Simulation summary

hexagonal GdCl3
functional: DFT (r2SCAN)
formation energy: -2.60 eV atom⁻¹
lab value: formation enthalpy = -241 kcal/mol (298 K, critical evaluation of experiments)

Al7Zn2Sr3 in R-3m, No. 166
functional: DFT (r2SCAN)
real part of the relative permittivity at 633 nm: -8.3
imaginary part of the dielectric constant at a wavelength of 633 nm: 26